First-principles data

compound; symmetry; system; theory; remark; result
bare Cu(111); -; "C atom (bonded to 3 H and O; C-O 1.42 Å; one of 2 alike) of intact adsorbed Al(OMe)3, coverage 1.14 per nm²"; RPBE ΔSCF on r2SCAN+rVV10 geometries; not checked against measurements; core-level C 1s binding-energy shift (relative to C bonded to 3 H and O in gaseous Al(OMe)3, after adding the adsorbate-free surface's work function) -1.73 eV
reaction Ni(acac)2* + H* → Ni(acac)* + Hacac* on Ni/Si-terminated NiSi(010) (axes b < a < c); -; Hacac: acetylacetone (enol), acac: acetylacetonate; harmonic transition-state theory on r2SCAN+rVV10//rev-vdW-DF2; "the same calculation in rev-vdW-DF2 missed its lab check on barriers; the surface itself rearranges; only an estimate, as no saddle converged"; base-10 logarithm of the per-site reverse rate constant in s⁻¹ at 300 °C and unit coverages -0.3
alpha-gallium mononitride; -; complex formed by Ga-site Cd and Ga-site Mn, charge 0, spin 3/2, about Cs symmetry, nucleus: Cd with 4 N at 2.16 to 2.26 Å, part of the defect, 3.21 Å from the atom with the most spin; DD-PBE0 on HSE06 geometries; the isotropic part lacks core polarization; "isotropic hyperfine parameter a(¹¹¹Cd) -24.6 MHz; anisotropic ¹¹¹Cd hyperfine coupling constant b (A∥ = a + 2b) 0.06 MHz"
β-gallium sesquioxide; -; complex formed by O-site C and O-site Cl, charge 0, spin 1/2, on the O site with 3 Ga at a mean 1.91 Å and the O site with 4 Ga at a mean 2.01 Å, about Cs symmetry, nucleus: O with 4 Ga at 1.86 to 2.14 Å, 2.79 Å from the atom with the most spin, mean of 2 alike; r2SCAN on HSE06 geometries; this charge is never the stable one; "eQV_zz/h at the ¹⁷O nucleus -2.85 MHz; Voronoi atomic spin population ρ 0.032 electrons"
Al vacancy close to the Si3N4/Al0.25Ga0.75N interface for the two polar orientations of Al0.25Ga0.75N; -; 3.9 Å into the Al0.25Ga0.75N from interface 2, the N face, (000-1), of Al0.25Ga0.75N against Si3N4, at a site bonded to 4 N, Fermi level at the VBM of Al0.25Ga0.75N, against fcc Al; r2SCAN; "one site in one model; the defect moves or rebonds away from this site; not checked against measurements"; "formation energy of the defect with charge q = +3 8.17 eV; formation energy of the defect with charge q = +2 8.68 eV"
molybdenite (moly disulfide); P63/mmc, hexagonal; Mo-site Ti, net spin 0 μB at charge 0 and 1 μB at charge -1; r2SCAN; such energies were too low in their lab check; "vertical transition energy for radiative electron capture, initial charge state 0 0.90 eV; vertical electron photoionization energy of the defect in charge state -1 0.91 eV; vertical luminescence energy for valence-band hole capture, initial defect charge -1 0.08 eV; vertical photoionization energy for hole emission from charge state 0 0.09 eV"
nitrogen vacancy with an added hydrogen atom near the interface of Si3N4 deposited on the polar faces of GaN; -; 6.0 Å into the GaN from interface 2, the N face, (000-1), of GaN against Si3N4; r2SCAN; "one site in one model; not checked against measurements"; "H binding energy at fixed charge state q = +1 (free-atom reference, positive = bound) 1.34 eV; H binding energy at fixed charge state q = 0 (free-atom reference, positive = bound) 2.35 eV; H binding energy at fixed charge state q = -1 (free-atom reference, positive = bound) 1.92 eV; H binding energy Eb (free-atom reference, positive if bound, EF at the GaN CBM) 2.29 eV"
the aqueous cleavage of the Si-Si bond of SiF3-SiF3 (a cluster model of silicon) by HF2⁻; -; 3 further explicit waters, etchant at 1 mol/L, associative path; B3LYP-D4/C-PCM; this method missed its lab check; Gibbs free energy increase at 25 °C between the two points that define the ωB97M-V barrier 45.4 kJ mol⁻¹
bixbyite diindium trioxide; Ia-3, cubic; F interstitial defect, net spin 1 μB at charge 0 and 0 μB at charge -1; HISS + one-dimensional multiphonon theory with HSE06 coupling; "one vibration describes it poorly; the host also self-traps holes; from an extrapolated curve; near or past the s-wave limit, so it only shows fast capture; such values missed their lab check badly, and real capture can be far faster"; hole capture cross section by direct multiphonon emission at room temperature for the defect in charge state -1 3.6e-13 cm²
tetragonal rutile tin(IV) oxide; -; complex formed by O-site N and a H interstitial defect, charge 0, Cs symmetry, local vibrational mode: the 2nd highest of 4, a bend or wag of H across its bond to N; PBEsol at r2SCAN's lattice; -; harmonic frequency 1183 cm^-1
ordered Ga0.125Al0.875N; Cm, monoclinic; Ar interstitial defect, an ordered alloy; r2SCAN with HSE06 band edges; "the carriers may be the host's own; a lower state may be missing; the guest may have taken a host atom's site; a charge may not be stable; an unsure finite-size correction; the host's gap may be too narrow"; "transition level ε(4+/3+) measured from the VBM 0.15 eV; transition level ε(4+/3+) measured down from the CBM 5.07 eV"
Fe_6 cluster on the clean RuAl(110) surface; -; lowest flat-lying form; PBEsol; its magnetic state differs between methods; "shortest Fe-Fe internuclear distance in the cluster 2.29 angstrom; shortest bond length to surface Ru 2.32 angstrom; Bader charge transfer from the cluster to the support (positive when the cluster loses electrons) -0.13 e; μ_spin(cluster), Hirshfeld 11.1 μ_B; cluster–substrate binding energy excluding the relaxation of the detached cluster (positive = bound) 16.52 eV"
HfSiO4; I41/amd; N on O's site next to Ti on Hf's site, in its lowest form at each charge; HSE06; "the supercell may bias an open shell's anisotropy; not checked against measurements"; "slope of the defect formation energy versus biaxial strain in the (001) plane (tensile positive) for charge state 0 123 meV/%; strain derivative of the defect formation energy for uniaxial stress along [100] (tensile strain positive), charge state 0, minimum over defect orientations 43 meV/%; dE_f/dε for uniaxial stress ∥ [100] (ε > 0 in tension, q = 0, max. over orientations) 74 meV/%"
amorphous In-Zn oxide (In:Zn = 1:1); -; "O atom (bonded to 3 In and 1 Zn; to 4 In without the defect; 3.08 Å from the defect) at an O vacancy (charge +2; the missing O was bonded to 2 In and 2 Zn; nearest metals Zn at 2.1 Å, In at 2.3 Å, Zn at 2.5 Å, In at 3.0 Å and In at 3.6 Å)"; r2SCAN; "not checked against measurements; a learned potential made the glass; includes a lasting rearrangement of the glass; without the cell's charged background, about 0.2 eV higher per unit of positive charge; with the core hole its sign may differ"; "initial-state O 1s core-level shift (CLS) from the mean O binding energy in the defect-free film 0.03 eV; initial-state chemical shift of the O 1s XPS binding energy from the same atom's defect-free value -0.29 eV"
amorphous In-Ga oxide (In:Ga = 2:1); -; "In atom (bonded to 5 O and 1 H; to 6 O without the defect; 2.30 Å from the defect) at an O vacancy holding one H (charge +1; as H on metal; the missing O was bonded to 4 In; nearest metals In at 2.0 Å, In at 2.2 Å, In at 2.3 Å, In at 2.6 Å and In at 3.6 Å)"; HSE06 on r2SCAN geometries; "such values missed their lab check, which had only other elements; a learned potential made the glass"; ¹¹⁵In NMR quadrupolar coupling parameter C_Q 166 MHz
the gas-phase dissociative ionization e⁻ + LaCp2H → LaCp2⁺ + H + 2 e⁻; -; -; ωB97M-V//ωB97X-D3(BJ); not checked against measurements; thermochemical threshold at 0 K 7.54 eV